Simulation summary

Q: What does r2SCAN give for TaCr₄Al in F4̄3m, cubic?
A: The imaginary part of the dielectric constant due to interband transitions at 3 eV is 17 and the imaginary part of the dielectric constant due to interband transitions at 5 eV is 15.

Task: estimate the r2SCAN shifted to the HSE06 gap result for Rb2Pb(OH)6 in R-3.
Answer: optical absorption edge at 1 μm⁻¹ (direct transitions only) 4.11 eV, theoretical blueshift of the absorption onset from the bandgap 0.33 eV, optical absorption edge at 10 μm⁻¹ (direct transitions only) 4.93 eV, direct contribution to the absorption coefficient at 589 nm 0.00 per μm and η_max of an ideal 0.5 μm thick solar cell (direct transitions only) 0.0 %

Task: estimate the r2SCAN result for Mg₂Sc₃TiS₈ in R3̄m, rhombohedral.
Answer: bulk modulus B 77 GPa

Task: estimate the r2SCAN+rVV10 result for C₈H₂CdCl₂O₄ in P2₁/c, monoclinic.
Answer: C44 13.1 GPa, C55 8.7 GPa, C66 10.0 GPa, C15 11.9 GPa, C25 -0.3 GPa and C35 3.4 GPa

Task: estimate the r2SCAN result for Cs₂Rb₄Au₂O in I4/mmm, tetragonal.
Answer: average interband ε₂ between 800 and 2500 nm 6.0

Q: What does r2SCAN give for Ti₅Sn₃S in P6₃/mcm, hexagonal?
A: The average interband ε₂ between 800 and 2500 nm is 33.

Q: What does r2SCAN give for Ca₂(HF)₂(AsF₆)(HF₂)₂F in P4₃22, tetragonal?
A: The energy separation between the two highest valence bands is 0.00 eV.

Task: estimate the r2SCAN result for KNa₂Ag₃P₂ in R3̄m, rhombohedral.
Answer: hole eff. mass (ab plane) 0.41 m_0 and mh* (∥ c) 1.1 m_0

Task: estimate the r2SCAN+U result for BaTi₈O₁₆ in C2/c, monoclinic.
Answer: V/N 12 A^3/atom

Task: estimate the r2SCAN+rVV10 result for C₁₂H₁₆N₂O₄S in C2, monoclinic.
Answer: 2p orbital population per C atom (occupied states) 2.9, occupied C 2p band centre relative to the VBM -4.31 eV, 1s orbital population per H atom (occupied states) 0.6, occupied H 1s band centre relative to the VBM -5.97 eV, 2p orbital population per O atom (occupied states) 4.9 and occupied O 2p band centre relative to the VBM -2.40 eV

Q: What does r2SCAN give for ScCoNi₂C in P4/mmm, tetragonal?
A: The theoretical band-gap energy is 0.0 eV.

Task: estimate the r2SCAN result for Sc₂Mn₄Al₃C₃ in C2/c, monoclinic.
Answer: mean Sc Bader volume 10.3 Å^3, mean Mn Bader volume 11.7 Å^3, mean Al Bader volume 16.6 Å^3 and mean C Bader volume 11.0 Å^3

Task: estimate the r2SCAN result for Ti₅ZnBi₂ in I4/mcm, tetragonal.
Answer: formation energy from the elements -0.2 eV per atom

Q: What does r2SCAN give for TaMoCo in Ima2, orthorhombic?
A: The formation energy from the elements is -0.1 eV per atom.

Q: What does r2SCAN give for La₂Rh₆GeB in Pmmn, orthorhombic?
A: The formation energy from the elements is -0.7 eV per atom.

Task: estimate the r2SCAN result for TiV₃Mn₄ in Pmmm, orthorhombic.
Answer: bulk modulus B 66 GPa